[DFT (PBE)] monoclinic cobalt monogermanide, (001) biaxial strain, ε = +4.5%: atomic volume = 14 Å³ per atom
[DFT (PBEsol)] tetragonal Sr₂MnCoO₆ (space group P4/mmm, No. 123): atomic volume = 11 Å³ per atom